{"compound": "CrGa₂", "space_group": "P6/mmm, hexagonal", "method": "r²SCAN", "density of states within about 0.2 eV of the Fermi energy [states/eV per atom]": 0.453, "mean magnitude of the group velocity on the Fermi surface [10⁵ m/s]": 5.846, "near-E_F spin polarization [%]": 11.90, "elastic constant C11 [GPa]": 93.96, "elastic constant C12 [GPa]": 111.2, "elastic constant C13 [GPa]": 25.60}
{"compound": "Pd₆NiAl₂", "space_group": "Fmmm, orthorhombic", "method": "DFT-LDA", "density of states within about 0.2 eV of the Fermi energy [states/eV per atom]": 0.611}
{"compound": "PuGe₃", "space_group": "Pm3̄m, cubic", "method": "SCAN+rVV10", "remark": "not the ground state; doubtful", "density of states within about 0.2 eV of the Fermi energy [states/eV per atom]": 1.501}
{"compound": "NbMo5", "space_group": "P-3m1", "method": "GGA-PBEsol", "density of states within about 0.2 eV of the Fermi energy [states/eV per atom]": 0.518, "polycrystalline shear modulus in the Voigt-Reuss-Hill approximation [GPa]": 120.4, "Young's modulus (Voigt–Reuss–Hill average) [GPa]": 313.8, "elastic constant C11 [GPa]": 418.2, "elastic constant C12 [GPa]": 176.2, "elastic constant C13 [GPa]": 200.2}
{"compound": "YRh2P2", "space_group": "P4/nmm", "method": "SCAN", "density of states within about 0.2 eV of the Fermi energy [states/eV per atom]": 0.460}
{"compound": "Hf₂VSn", "space_group": "P4/mmm, tetragonal", "method": "r²SCAN", "density of states within about 0.2 eV of the Fermi energy [states/eV per atom]": 0.763, "mean magnitude of the group velocity on the Fermi surface [10⁵ m/s]": 3.278}
{"compound": "hexagonal FeGe", "system": "ε_[0001] = +3%, uniaxial", "method": "GGA-PBEsol", "density of states within about 0.2 eV of the Fermi energy [states/eV per atom]": 0.743, "near-E_F spin polarization [%]": -53.05, "maximum local spin moment [μB]": 1.407, "E(ε) − E(0) [meV/atom]": 9.575, "axial stress under uniaxial loading (tensile positive) [GPa]": 7.295, "expt.": "unstrained FeGe (hexagonal, P6/mmm): ordered moment 1.67 μB (for Fe, 4.2 K)"}
{"compound": "2H-TaS₂", "space_group": "P6₃/mmc, hexagonal", "method": "DFT-LDA", "density of states within about 0.2 eV of the Fermi energy [states/eV per atom]": 0.772}
{"compound": "RuZr₂N", "space_group": "Immm, orthorhombic", "method": "r²SCAN", "density of states within about 0.2 eV of the Fermi energy [states/eV per atom]": 0.908, "mean magnitude of the group velocity on the Fermi surface [10⁵ m/s]": 2.649}
{"compound": "Mg₃Y₃Au₂Cu", "space_group": "P6̄2m, hexagonal", "method": "r²SCAN", "density of states within about 0.2 eV of the Fermi energy [states/eV per atom]": 0.717}
{"compound": "Co2SbO6", "space_group": "P-31m", "method": "DFT-LDA", "density of states within about 0.2 eV of the Fermi energy [states/eV per atom]": 0.638, "near-E_F spin polarization [%]": -58.70, "maximum local spin moment [μB]": 0.362}
{"compound": "δ-WN", "method": "r²SCAN", "density of states within about 0.2 eV of the Fermi energy [states/eV per atom]": 0.506, "mean magnitude of the group velocity on the Fermi surface [10⁵ m/s]": 7.217, "polycrystalline shear modulus in the Voigt-Reuss-Hill approximation [GPa]": 180.2, "Young's modulus (Voigt–Reuss–Hill average) [GPa]": 470.0, "ΔE (vs. Pnma phase) [meV/atom]": 103.1, "polycrystalline Poisson's ratio ν (Hill average)": 0.304, "expt.": "WN (phase not stated): Young's modulus 390 GPa (single crystal)"}